Simulation summary

Q: What does PBE give for CrFeB₄ (P6̄m2)?
A: The density of states within about 0.4 eV of the Fermi level is 0.465 states/eV per atom.

Q: What does LAK give for WTi₄C₅ (R3̄m)?
A: The density of states within about 0.4 eV of the Fermi level is 0.217 states/eV per atom.